First-principles data

We ran PET-OMAD-S (machine-learned potential) on γ-Sn₃N₄ and found that its ΔE relative to P31c is -158.2 meV per atom.
When spinel Ge₃N₄ is calculated with PET-MAD-S 1.6+D3(BJ) (machine-learned potential), the ΔE relative to P31c is 85.52 meV per atom.
We ran GGA-PBE on β-Si3N4 (P63/m) and found that its ΔE relative to P31c is -0.01 meV per atom.